[GGA-PBE] HfTi6C7 (R-3m), at 12 GPa: density of states within about 0.4 eV of the Fermi energy = 0.158 states/eV per atom